First-principles data

## tetragonal Hf<sub>2</sub>N (dihafnium nitride) (No. 136)
LDA results
density of states N(E) averaged over approximately E<sub>F</sub> ± 0.4 eV: 0.428 states/eV per atom

## hexagonal MoSiC<sub>2</sub> (No. 186)
LDA results
density of states N(E) averaged over approximately E<sub>F</sub> ± 0.4 eV: 0.440 states/eV per atom

## orthorhombic CdLaLiAs<sub>2</sub> (No. 47)
GGA-PBEsol results
density of states N(E) averaged over approximately E<sub>F</sub> ± 0.4 eV: 0.336 states/eV per atom

## tetragonal WGeSi (No. 107)
r²SCAN results
density of states N(E) averaged over approximately E<sub>F</sub> ± 0.4 eV: 0.152 states/eV per atom